Simulation summary

| Crystal | Space group | Functional | Theoretical band gap [eV] |
|---|---|---|---|
| ordered Ag2Cd0.5Hg0.5SiSeTe3 | Cm, no. 8 | DFT-HSE06 | 0.84 |